Compound, Symmetry, Theory, Result
Mn2ScO6, P-31m, DFT-r2SCAN, ⟨μ_spin(Mn)⟩ including induced moments 2.49 Bohr magnetons
Y4MgRh3O12, "P-1, No. 2", DFT-r2SCAN, calculated band gap of the insulating spin channel 1.25 eV
TaSeS, "P3m1, No. 156", r2SCAN+rVV10, spectral reflectance R(λ) at 450 nm 22 %; spectral reflectance R(λ) at 550 nm 39 %; spectral reflectance R(λ) at 633 nm 50 %; spectral reflectance R(λ) at 650 nm 51 %
Cs2LiHfSb2, "Ibam, No. 72", r2SCAN+rVV10, atomic volume 35.8 Å³/atom